DFT results

* Ba3Mg2Zn (P4/mmm), Cd atom occupying a Zn lattice site, 1 in every 4 substituted: HSE03 electronic DOS in a window of about ±0.4 eV centered on the Fermi energy 0.816 states/eV per atom
* AuNbZr2 (P4/mmm), neutral Nb vacancy, simulation box of 32 atoms: r2SCAN+D3(BJ)-ATM electronic DOS in a window of about ±0.4 eV centered on the Fermi energy 0.996 states/eV per atom
* CaCuO2 (Cmcm), neutral Cu vacancy, simulation box of 32 atoms: r2SCAN+D3(BJ)-ATM electronic DOS in a window of about ±0.4 eV centered on the Fermi energy 0.135 states/eV per atom
* NbCrGaC (P63mc): HSE06 electronic DOS in a window of about ±0.4 eV centered on the Fermi energy 0.408 states/eV per atom
* GaMn6Sn5Zr (P-6m2): r2SCAN+rVV10 electronic DOS in a window of about ±0.4 eV centered on the Fermi energy 0.649 states/eV per atom, electron spin polarization in an energy window around EF -39.84 %, largest atomic spin magnetic moment 3.705 μ_B
* CuMnSeTe (Cm), neutral Mn antisite on the Cu site, simulation box of 32 atoms: HSE06 electronic DOS in a window of about ±0.4 eV centered on the Fermi energy 0.344 states/eV per atom, electron spin polarization in an energy window around EF 4.27 %, total spin magnetic moment of the cell 4.295 μ_B, largest atomic spin magnetic moment 4.347 μ_B
* AuIn2Ni3 (P-6m2): r2SCAN electronic DOS in a window of about ±0.4 eV centered on the Fermi energy 0.672 states/eV per atom
* AsCuOPd (P4/nmm), neutral Pd antisite on the Cu site, simulation box of 32 atoms: WC electronic DOS in a window of about ±0.4 eV centered on the Fermi energy 0.557 states/eV per atom
* Al5Ir4Ta (P4/mmm): optB88-vdW electronic DOS in a window of about ±0.4 eV centered on the Fermi energy 0.274 states/eV per atom
* Au3Sn2Sr (P-1): r2SCAN electronic DOS in a window of about ±0.4 eV centered on the Fermi energy 0.316 states/eV per atom
* Ti2SiMoC4 (P3m1), neutral Mo vacancy (site 1 of 2), 48-atom cell: PBEsol electronic DOS in a window of about ±0.4 eV centered on the Fermi energy 0.325 states/eV per atom
* VTa2NbC4 (I-4m2): r2SCAN electronic DOS in a window of about ±0.4 eV centered on the Fermi energy 0.439 states/eV per atom